Simulation summary

- rhombohedral lanthanum oxide fluoride, neutral Cu interstitial (Cu_i), 24-atom cell, from the pure elements: DFT-r2SCAN formation energy 4.43 eV
- Ge3Si3N8 (No. 174), neutral antisite Si on the Ge sublattice (Si_Ge), 28-atom cell, from the pure elements: DFT (LDA) (remark: doubtful: it includes the strain energy of another functional's geometry) formation energy -2.16 eV
- CdHg2SeTe2 (P3m1), neutral Te-on-Se antisite, 24-atom cell, from the pure elements: DFT-PBE formation energy 0.19 eV
- NaCo5O3F5 (No. 8), neutral vacant Co site (Va_Co) (next to 4 F and 2 O), 28-atom cell, from the pure elements: DFT-PBE (remark: not the ground state; doubtful) formation energy -0.22 eV
- SnSb2Te4 (R-3m), neutral Te vacancy (3-fold site), 28-atom cell, from the pure elements: r2SCAN+rVV10 formation energy 1.80 eV
- In3GaSe3S (No. 156), neutral vacant In site (Va_In) (site 1 of 3), 32-atom cell, from the pure elements: PET-OMat-S+D3(BJ) (machine-learned potential) formation energy 2.33 eV
- tungsten sulfide selenide (No. 164), neutral vacant Se site (Va_Se) (site 2 of 2), 36-atom cell, from the pure elements: MS2 (remark: doubtful: it includes the strain energy of another functional's geometry) formation energy 2.70 eV
- stannite-type copper cadmium tin sulphide, neutral vacant Cd site (Va_Cd), 32-atom cell, from the pure elements: DFT-r2SCAN formation energy 2.28 eV
- TiHfCN (No. 160), neutral vacant Ti site (Va_Ti), 28-atom cell, from the pure elements: PET-MAD-S 1.6 (machine-learned potential) formation energy 5.77 eV
- YLuB4C4 (P4/m), neutral C vacancy, 40-atom cell, from the pure elements: SevenNet-l3i5 (machine-learned potential) (remark: doubtful) formation energy 1.95 eV
- WMo3S8 (No. 25), neutral antisite W on the Mo sublattice (W_Mo) (site 1 of 3), 24-atom cell, from the pure elements: rev-vdW-DF2 formation energy 0.19 eV
- molybdenum monophosphide (No. 156), neutral antisite P on the Mo sublattice (P_Mo), 36-atom cell, P-rich: DFT-PBE formation energy 2.18 eV